crystal & space group & system & method & result \\
\hline
Sc6FeTe2 (11-20) surface & P-62m & top layer Sc, then 2 Sc & r2SCAN & work function Φ 3.02 eV \\
CdSb2 (100) surface & I4122 & top layer half a plane of Cd, then Sb & r2SCAN+rVV10 & displacement of surface cadmium atoms away from the middle of the slab -0.83 Å \\